DFT results

r2SCAN meta-GGA gives V4Pd (space group Fmmm, No. 69) a rigidity modulus of 49.5 GPa, a modulus of elasticity in tension of 137 GPa, a Poisson's ratio ν of 0.39, a density of 7.60 g/cc, a hydrostatic bulk modulus of 199 GPa and an AU of 0.90.
r2SCAN meta-GGA gives V3ZnN (space group Cmcm, No. 63) a rigidity modulus of 94.2 GPa, a modulus of elasticity in tension of 238 GPa, a Poisson's ratio ν of 0.26, a density of 6.56 g/cc, a hydrostatic bulk modulus of 168 GPa and an AU of 0.44.
r2SCAN meta-GGA predicts that Mg9Ge5 (space group R-3) has a rigidity modulus of 42.5 GPa, a modulus of elasticity in tension of 102 GPa, a Poisson's ratio ν of 0.20, a density of 3.45 g/cc, a hydrostatic bulk modulus of 57.0 GPa and an AU of 0.35.
r2SCAN meta-GGA gives CaMn4Al8 (space group I4/mmm, No. 139) a rigidity modulus of 68.4 GPa, a modulus of elasticity in tension of 160 GPa, a Poisson's ratio ν of 0.17, a density of 3.81 g/cc, a hydrostatic bulk modulus of 81.4 GPa and an AU of 0.16.
r2SCAN meta-GGA gives ZrMnCo2Ir2Al2 (space group P-4m2) a rigidity modulus of 95.5 GPa, a modulus of elasticity in tension of 246 GPa, a Poisson's ratio ν of 0.29, a density of 10.5 g/cc, a hydrostatic bulk modulus of 195 GPa and an AU of 0.52.
r2SCAN meta-GGA gives TmFe6Sn6 (space group P6/mmm, No. 191) a rigidity modulus of 65.3 GPa, a modulus of elasticity in tension of 162 GPa, a Poisson's ratio ν of 0.24, a density of 8.94 g/cc, a hydrostatic bulk modulus of 105 GPa and an AU of 0.38.
r²SCAN+U+rVV10 gives Fe2(NH3)10OCl4·8NH3 (space group P-1, No. 2) a rigidity modulus of 5.8 GPa, a modulus of elasticity in tension of 15.4 GPa, a Poisson's ratio ν of 0.33, a density of 1.35 g/cc, a hydrostatic bulk modulus of 14.4 GPa and an AU of 0.68.
r2SCAN meta-GGA gives Ba4CaTa3O12 (space group Im-3m, No. 229) a rigidity modulus of 87.5 GPa, a modulus of elasticity in tension of 221 GPa, a Poisson's ratio ν of 0.26, a density of 7.64 g/cc, a hydrostatic bulk modulus of 155 GPa and an AU of 0.12.
r2SCAN meta-GGA gives LiNdP4O12 (space group C2/c, No. 15) a rigidity modulus of 36.0 GPa, a modulus of elasticity in tension of 89.7 GPa, a Poisson's ratio ν of 0.25, a density of 3.38 g/cc, a hydrostatic bulk modulus of 57.1 GPa and an AU of 0.58. Measurements on it find a density of 3.43 g/cm³ (monoclinic, from lattice constants).
r2SCAN meta-GGA gives Ba2AgAu4Si3 (space group P-4m2, No. 115) a rigidity modulus of 25.3 GPa, a modulus of elasticity in tension of 69.1 GPa, a Poisson's ratio ν of 0.36, a density of 9.49 g/cc, a hydrostatic bulk modulus of 83.9 GPa and an AU of 0.17.
r2SCAN meta-GGA gives YPd2Zn (space group P63/mmc, No. 194) a rigidity modulus of 39.0 GPa, a modulus of elasticity in tension of 105 GPa, a Poisson's ratio ν of 0.34, a density of 8.24 g/cc, a hydrostatic bulk modulus of 111 GPa and an AU of 0.04.
r2SCAN meta-GGA gives Y6PdSe2S3 (space group C2/m, No. 12) a rigidity modulus of 44.6 GPa, a modulus of elasticity in tension of 114 GPa, a Poisson's ratio ν of 0.27, a density of 5.46 g/cc, a hydrostatic bulk modulus of 84.1 GPa and an AU of 1.1.